{"formula": "a 2-atom Pt cluster on bare NiAl(110)", "case": "lowest flat-lying form", "xc": "r2SCAN+rVV10", "shortest Pt-Pt distance within the cluster [Å]": 2.72, "shortest distance to a surface Al atom [Å]": 2.37, "net Bader charge on the cluster [e]": -2.44, "net Hirshfeld spin moment on the cluster [μB]": 0.2, "adhesion energy against the free cluster frozen in this shape (positive if bound) [eV]": 8.94}